1. α-quartz SiO2 in P3221, C on O's site next to interstitial Cu, net spin 0 μB at charge +3 and 1 μB at charge +2, in a metastable form at charge +2: DD-r²SCAN (remark: the same atoms are lower as another defect; a lower electronic state was found; the pair isn't bound at some charges; an unsure charge correction; one vibration describes it poorly; such values missed their lab check) Huang–Rhys factor for lattice relaxation after the charge-state change +2 → +3, evaluated in charge state +3 130, accepting-mode phonon energy ħΩ for charge state +3, along the +3/+2 configuration coordinate 12 meV, Huang–Rhys factor for lattice relaxation after the charge-state change +3 → +2, evaluated in charge state +2 91, accepting-mode phonon energy ħΩ for charge state +2, along the +3/+2 configuration coordinate 17 meV, emission FWHM at 0 K for electron capture in charge state +3 0.55 eV, luminescence band width at 0 K for capture of a hole by the defect with charge +2 0.53 eV
2. zinc-blende gallium monoarsenide in No. 216, (v(As)–O(As)) defect complex, spin-polarized, total moment 1 μB at charge state -1 and 0 μB at charge state -2, not the lowest-energy structure but a metastable one at charge state -1: DD-r²SCAN (remark: one charge is never the lowest (negative U); the same atoms are lower as another defect; one vibration describes it poorly; such values missed their lab check) Huang–Rhys factor for lattice relaxation after the charge-state change -2 → -1, evaluated in charge state -1 44, accepting-mode phonon energy ħΩ for charge state -1, along the -1/-2 configuration coordinate 8 meV, Huang–Rhys factor for lattice relaxation after the charge-state change -1 → -2, evaluated in charge state -2 40, accepting-mode phonon energy ħΩ for charge state -2, along the -1/-2 configuration coordinate 14 meV, luminescence band width at 0 K for capture of a hole by the defect with charge -2 0.11 eV
3. β-gallium sesquioxide in No. 12, (v(Ga)–N(O)) defect complex, with the Ga site 4-coordinated by O (⟨d⟩ = 1.84 Å) and the O site 3-coordinated by Ga (⟨d⟩ = 1.87 Å), net spin moment 1 μ_B at q = +1, 2 μ_B at q = 0, q = +1 metastable: r2SCAN (remark: it has rearranged away from the named sites; the same atoms are lower as another defect; one charge is never the lowest (negative U); one vibration describes it poorly; such values missed their lab check) Huang–Rhys factor for lattice relaxation after the charge-state change 0 → +1, evaluated in charge state +1 22, accepting-mode phonon energy ħΩ for charge state +1, along the +1/0 configuration coordinate 78 meV, accepting-mode phonon energy ħΩ for charge state 0, along the +1/0 configuration coordinate 46 meV
4. wurtzite AlN in P63mc, Sc on Al's site next to interstitial H, net spin 0 μB at charge +1 and 1 μB at charge 0, in a metastable form at charge +1: r2SCAN (remark: one charge is never the lowest (negative U); one vibration describes it poorly; such values missed their lab check) Huang–Rhys factor for lattice relaxation after the charge-state change 0 → +1, evaluated in charge state +1 15, accepting-mode phonon energy ħΩ for charge state +1, along the +1/0 configuration coordinate 218 meV, Huang–Rhys factor for lattice relaxation after the charge-state change +1 → 0, evaluated in charge state 0 28, accepting-mode phonon energy ħΩ for charge state 0, along the +1/0 configuration coordinate 50 meV
5. wurtzite zinc monoxide, (H(i)–Sn(Zn)) defect complex, spin-polarized, total moment 0 μB at charge state +3 and 1 μB at charge state +2, not the lowest-energy structure but a metastable one at charge state +3: r2SCAN (remark: one charge is never the lowest (negative U); the pair isn't bound at some charges; one vibration describes it poorly; such values missed their lab check) Huang–Rhys factor for lattice relaxation after the charge-state change +2 → +3, evaluated in charge state +3 35, accepting-mode phonon energy ħΩ for charge state +3, along the +3/+2 configuration coordinate 46 meV, accepting-mode phonon energy ħΩ for charge state +2, along the +3/+2 configuration coordinate 40 meV
6. 4H-carborundum, (H(i)–v(C)) defect complex, C_h site, net magnetic moment 0 μB at q = +3 and 1 μB at q = +2, not the lowest-energy form but a metastable one at q = +3: HSE06 (remark: one charge is never the lowest (negative U); one vibration describes it poorly; such values missed their lab check) Huang–Rhys factor for lattice relaxation after the charge-state change +2 → +3, evaluated in charge state +3 10, accepting-mode phonon energy ħΩ for charge state +3, along the +3/+2 configuration coordinate 57 meV, Huang–Rhys factor for lattice relaxation after the charge-state change +3 → +2, evaluated in charge state +2 6.0, accepting-mode phonon energy ħΩ for charge state +2, along the +3/+2 configuration coordinate 126 meV